{"compound": "Pb3SnSeTe2S", "space_group": "No. 25", "system": "ordered Pmm2 structure with 62% unlike-atom pairs", "method": "PET-OMat-S (machine-learned potential)", "ΔE relative to the Pmm2 ordered structure (46% unlike pairs) [meV per atom]": 14.96}